First-principles data

SnCuS3 (R-3) was studied in rVV10 (remark: without LO-TO splitting), where its highest-frequency Γ mode without LO–TO splitting equals 322 cm⁻¹.
KScSSe (P3m1) was studied in r²SCAN (remark: without LO-TO splitting), where its highest-frequency Γ mode without LO–TO splitting equals 319 cm⁻¹.
AlHfTi6 (P-6m2) ((0001) in-plane biaxial strain of -0.5%) was studied in r²SCAN (remark: without LO-TO splitting), where its highest-frequency Γ mode without LO–TO splitting equals 289 cm⁻¹.
Within r²SCAN, Sn2AlMgBa (I-4m2) (+1.5% shear, axes [001] and [100]) (remark: without LO-TO splitting) is found to have a highest-frequency Γ mode without LO–TO splitting of 245 cm⁻¹.
ordered In0.75Ga0.25Te0.5Se0.25S0.25 (Cm) was studied in r2SCAN+D3(BJ) (remark: without LO-TO splitting), where its highest-frequency Γ mode without LO–TO splitting equals 287 cm⁻¹.
CuAgSi (F-43m) was studied in GGA-PBEsol (remark: without LO-TO splitting), where its highest-frequency Γ mode without LO–TO splitting equals 293 cm⁻¹.
Within r²SCAN, K2AgSbO4 (I-4) (-2% biaxial strain in the (001) plane) (remark: without LO-TO splitting) is found to have a highest-frequency Γ mode without LO–TO splitting of 705 cm⁻¹.
Within PET-OMat-S (machine-learned potential), PdAuZn10 (C2/m) (remark: without LO-TO splitting) is found to have a highest-frequency Γ mode without LO–TO splitting of 187 cm⁻¹.